When a Ca interstitial in diamond cubic Si in Fd-3m, no. 227 (charge 0, spin 1, about C3v symmetry, nucleus: Si with 4 Si at 2.35 to 2.36 Å, 5.97 Å from the atom with the most spin, mean of 6 alike) is calculated with r2SCAN on HSE06 geometries (remark: probably depends on the cell's size), the net spin within the atom's Voronoi cell is 0.010 electrons.
When a Sc dopant on a Hf site in monoclinic HfO2 in P21/c, no. 14 (charge +1, spin 1, about C1 symmetry, nucleus: Sc with 7 O at 2.11 to 2.21 Å, part of the defect, 2.16 Å from the atom with the most spin) is calculated with DD-PBE0 on HSE06 geometries (remark: a lower, rearranged state exists), the net spin within the atom's Voronoi cell is -0.016 electrons.
When a substitutional Sn impurity adjacent to a substitutional Mg impurity in C in Fd-3m, no. 227 (charge -1, spin 1/2, about C1 symmetry, nucleus: Sn with 6 C at 1.99 to 2.31 Å and 1 Mg at 2.30 Å, part of the defect, 3.47 Å from the atom with the most spin) is calculated with r2SCAN on HSE06 geometries, the net spin within the atom's Voronoi cell is 0.005 electrons.
We ran PBEsol on HSE06 geometries on a Sn dopant on an Y site in cubic Y2O3 (charge 0, spin 1/2, on the Y site with 6 O at a mean 2.28 Å, about S6 symmetry, nucleus: Sn with 6 O at 2.27 to 2.28 Å, part of the defect and with the most spin) (remark: this charge is never the stable one) and found that its net spin within the atom's Voronoi cell is 0.296 electrons.
When a Cu dopant on a Si site in 3C-SiC (3C polytype, charge +1, spin 1, about C3v symmetry, nucleus: Si with 4 C at 1.87 to 1.90 Å, 3.13 Å from the atom with the most spin, mean of 3 alike) is calculated with HSE06 hybrid DFT, the net spin within the atom's Voronoi cell is 0.004 electrons, the s-projected spin magnetization within the atom's PAW sphere is 0.001 electrons and the p-orbital spin population in the atom's PAW sphere is 0.002 electrons.
We ran DD-PBE0 on HSE06 geometries on a Zn dopant on a Si site in zincblende SiGe (an ordered alloy, charge 0, spin 1, about C3v symmetry, nucleus: Si with 4 Ge at 2.39 to 2.41 Å, 4.68 Å from the atom with the most spin, mean of 3 alike) (remark: probably depends on the cell's size) and found that its net spin within the atom's Voronoi cell is 0.017 electrons.
When a Sr dopant on a Hf site adjacent to a Mg dopant on a Hf site in HfZrO4 in Pc, no. 7 (polar orthorhombic phase, Hf and Zr in alternate (001) planes, charge -1, spin 1/2, about C1 symmetry, nucleus: Sr with 7 O at 2.32 to 2.49 Å, part of the defect, 3.2 Å from the atom with the most spin) is calculated with r2SCAN on HSE06 geometries (remark: this charge is never the stable one), the net spin within the atom's Voronoi cell is 0.010 electrons.
When a Pt dopant on a Zr site in monoclinic ZrO2 (charge +1, spin 1/2, about C1 symmetry, nucleus: Zr with 7 O at 2.03 to 2.38 Å, 2.38 Å from the atom with the most spin) is calculated with HSE06 hybrid DFT, the net spin within the atom's Voronoi cell is -0.006 electrons, the s-projected spin magnetization within the atom's PAW sphere is -0.001 electrons and the d-projected spin magnetization within the atom's PAW sphere is -0.004 electrons.